First-principles data

formula	symmetry	case	method	remark	highest optical phonon frequency at Γ [cm^-1]
C₆H₁₁F₆N₂P	P2₁/c	under an applied pressure of 2 GPa	PET-OMat-S+D3(BJ) (machine-learned potential)	without LO-TO splitting	3270
La₄ZrN₅	I4/m	-	PET-OMAD-S (machine-learned potential)	without LO-TO splitting	476
TiTaMoCo	Imm2	-	DFT-PBEsol	without LO-TO splitting	282
TiFe₂Al	P4/mmm	-2.25% (100) biaxial strain	DFT-PBEsol	without LO-TO splitting	400
SrCuS₂	P4/mmm	-	SevenNet-0 (machine-learned potential)	without LO-TO splitting	236
TbYIn2Al4	P4/mmm	-	MACE-MPA-0 (machine-learned potential)	without LO-TO splitting	236
Ta3W2Mo4	P-3m1	-	MACE-MPA-0 (machine-learned potential)	without LO-TO splitting	236
LiNbRuSi	F4̄3m	-	DFT-r2SCAN	without LO-TO splitting	474
CeNi	R3̄m	-	DFT-PBEsol	without LO-TO splitting	160
Y₈Te₃	R3̄m	-	SevenNet-0 (machine-learned potential)	without LO-TO splitting	177
Mg₃La₂LuN₃O₃	C2/m	-	SevenNet-0 (machine-learned potential)	without LO-TO splitting	552
NbPdNO	P4/nmm	-	DFT-PBEsol	without LO-TO splitting	610
Ca₂Cu₂CoO₂S₂	I4/mmm	-	MACE-MPA-0 (machine-learned potential)	doubtful: it relaxed to a cell whose proportions differ from the given one's by over 8%; without LO-TO splitting	537
MgRuGa	Cmcm	-	PET-OMat-S (machine-learned potential)	without LO-TO splitting	342
MgCoIrSn	F4̄3m	-	MACE-MPA-0 (machine-learned potential)	without LO-TO splitting	271
RbKZnSe	F4̄3m	-	SevenNet-0 (machine-learned potential)	without LO-TO splitting	96
Pb4SnSTe4	R-3m	-	PET-OMAD-S (machine-learned potential)	without LO-TO splitting	182
AgCu₆	R3̄m	-	MACE-MPA-0 (machine-learned potential)	without LO-TO splitting	211
MnPd₃PtNi₃	P4̄m2	-	PET-OMat-S (machine-learned potential)	without LO-TO splitting	248
La₄GeAsTe₂	P2/m	-	DFT-HSE06	without LO-TO splitting	168
NbS₂	-	2D form, +2% in-plane uniaxial strain perpendicular to the shortest lattice vector, other dimensions fixed	DFT-PBEsol	without LO-TO splitting	398
TaRu₃O₈	R3̄	-	SevenNet-0 (machine-learned potential)	without LO-TO splitting	669
V5W4	P-3m1	-	PET-OMat-S (machine-learned potential)	without LO-TO splitting	272
ThCr2Si2-type BaCu₂S₂	-	+0.75% axial strain in the [110] direction	vdW-DF-cx	without LO-TO splitting	296